DFT results

optB88-vdW//rev-vdW-DF2 gives Al(Me-amd) adsorbed on Ir(111) (Me-amd: N,N'-dimethylacetamidinate) (remark: the same calculation in rev-vdW-DF2 missed its lab check) an energy of formation from Al(s), CH$_4$(g), NH$_3$(g) and H$_2$(g) of 0.77 eV. r²SCAN gives a single F-for-O substitution in a low-density model of amorphous InGaZnO$_4$ at 5.24 g/cm³ (host O site (original neighbors: Ga 1.82 Å, Zn 1.90 Å, In 2.11 Å), Fermi level: CBM, references: 1/2 F$_2$, 1/2 O$_2$) (remark: a learned potential made the glass; not checked against measurements; one site in one model; in a larger cell the conduction band may take its electrons) an energy of formation for charge state -1 of -0.06 eV. RPBE//rev-vdW-DF2 predicts that Mo(NH$_3$)(CO) adsorbed on the Mo/N-terminated (001) surface of β-Mo$_2$N (remark: the same calculation in rev-vdW-DF2 missed its lab check) has an E$_{form}$ (ref. Mo(s), CH$_4$(g), H$_2$O(g), NH$_3$(g), H$_2$(g)) of 2.17 eV. HSE06 (relaxed in HSE06) predicts that the O-site F dopant in amorphous InGaZnO (In/Ga/Zn = 2/3/1) (in place of an O atom that was bonded to Ga at 1.86 and 1.87 Å and In at 2.30 Å, Fermi level at the bottom of the conduction band, with 1/2 F$_2$ and 1/2 O$_2$ as references) (remark: a learned potential made the glass; not checked against measurements; one site in one model) has an energy of formation for charge state +1 of -0.59 eV and an energy of formation for charge state -1 of 0.50 eV. HISS gives the O-site F dopant in amorphous InGaZnO (In/Ga/Zn = 3/2/1) (O site, original bond lengths 1.84 Å (Ga), 2.08 Å (In), 2.11 Å (In), Fermi energy at the CBM, relative to ½F$_2$ and ½O$_2$) (remark: a learned potential made the glass; not checked against measurements; one site in one model; includes a lasting rearrangement of the glass) an energy of formation for charge state -1 of 0.77 eV. r2SCAN+rVV10//rev-vdW-DF2 gives CH$_3$NCH on Ni-terminated δ-Ni$_2$Si(100), axes b < a < c (remark: the same calculation in rev-vdW-DF2 missed its lab check) a formation energy relative to CH$_4$(g), NH$_3$(g) and H$_2$(g) of 2.09 eV. optB88-vdW//rev-vdW-DF2 predicts that Ta(CO) adsorbed on N-terminated ε-TaN(10-11) (remark: the same calculation in rev-vdW-DF2 missed its lab check) has an energy of formation from Ta(s), CH$_4$(g), H$_2$O(g) and H$_2$(g) of 1.20 eV. r2SCAN+rVV10//rev-vdW-DF2 predicts that CH$_2$NCH(ads) on IrSi(011) (b < a < c setting) with outermost Si layer (remark: the same calculation in rev-vdW-DF2 missed its lab check) has a formation energy relative to CH$_4$(g), NH$_3$(g) and H$_2$(g) of 2.78 eV. optB88-vdW//rev-vdW-DF2 predicts that the Mo(CH$_3$NCH$_2$)(N(CH$_3$)$_2$) surface species on Mo(321) (remark: the same calculation in rev-vdW-DF2 missed its lab check) has an energy of formation from Mo(s), CH$_4$(g), NH$_3$(g) and H$_2$(g) of 1.11 eV. rev-vdW-DF2 gives NbCl$_2$(ads) on NbSi$_2$(10$\bar{1}$2) with Si termination (remark: this method missed its lab check; the surface itself rearranges) an E$_{form}$ (ref. Nb(s), HCl(g), H$_2$(g)) of -3.26 eV. r²SCAN predicts that one F atom replacing one O atom in amorphous In-Zn oxide (In:Zn atomic ratio 1:3) (oxygen position formerly bound to zinc at 1.95, 2.00 and 2.03 Å and indium at 2.05 Å, Fermi level at the bottom of the conduction band, relative to half a molecule each of F$_2$ and O$_2$) (remark: a learned potential made the glass; not checked against measurements; one site in one model; in a larger cell the conduction band may take its electrons; includes a lasting rearrangement of the glass) has an energy of formation for charge state -1 of 2.19 eV. HSE06 predicts that Cl_i in a-In-Ga-Zn-O (In:Ga:Zn = 2:1:1) (where at charge -1 it settles as chloride, Cl forming 2.33 Å and 2.60 Å bonds to Zn, Fermi level at the bottom of the conduction band, ½Cl$_2$ as the reference state) (remark: a learned potential made the glass; not checked against measurements; one site in one model) has an energy of formation for charge state -1 of -1.15 eV.